{"formula": "otherwise H-passivated Si(001)-2×1 surface", "case": "reaction SiF4(g) → SiF3* + F* (dissociative adsorption) at neighbouring atoms of two dimers in one row (bare Si and bare Si), 2.36 nm² cell", "xc": "transition-state theory on HSE06-D3(BJ)//r²SCAN+rVV10", "remark": "r2SCAN+rVV10 missed its lab check on barriers", "decadic logarithm of the rate per available site in 1/s, from the gas phase over the barrier, at 1 Torr and 400 °C": 0.4, "decadic logarithm of the rate per available site in 1/s, from the gas phase over the barrier, at 1 Torr and 600 °C": 1.0, "decadic logarithm of the rate per available site in 1/s, from the gas phase over the barrier, at 1 Torr and 800 °C": 1.3, "decadic logarithm of the rate per available site in 1/s, from the gas phase over the barrier, at 1 Torr and 1000 °C": 1.6, "base-10 logarithm of the rate constant (s⁻¹) at 400 °C, with the adsorbed state as the initial state": 8.4, "base-10 logarithm of the rate constant (s⁻¹) at 600 °C, with the adsorbed state as the initial state": 9.2}
{"formula": "adsorbate-free α-quartz SiO2(0001) terminated by siloxane bridges", "case": "etch step (*O)SiF3 + HF(g) → *OH + SiF4(g) (HF breaking the last Si-O back bond; once the site has reacted with 3 HF), 1.44 nm² cell", "xc": "transition-state theory on rev-vdW-DF2//r²SCAN+rVV10", "remark": "r2SCAN+rVV10 missed its lab check on barriers", "log base 10 of the number of barrier crossings per second per open site from the gas at 25 °C and 1 Torr": -8.5, "log base 10 of the number of barrier crossings per second per open site from the gas at 250 °C and 1 Torr": -4.0, "log base 10 of the number of barrier crossings per second per open site from the gas at 600 °C and 1 Torr": -1.5, "log10 of the forward rate constant (s⁻¹) at 25 °C, starting from the adsorbed reactant": -1.4, "log10 of the forward rate constant (s⁻¹) at 250 °C, starting from the adsorbed reactant": 4.4}